DFT results

Compound  Space group  System  Theory  Remark  ²⁹Si a_iso [MHz]  Anisotropic ²⁹Si hyperfine constant b (A∥ = a + 2b) [MHz]
3C-silicon carbide  #216  nearest-neighbor B_{C}–B_{C} pair, 3C polytype, charge +1, spin 1/2, about Cs symmetry, nucleus: Si with 3 C at 1.88 to 1.89 Å and 1 B at 1.96 Å, 1.96 Å from the atom with the most spin, mean of 2 alike  HSE06  probably depends on the cell's size; the isotropic part lacks core polarization  13.0  -4.42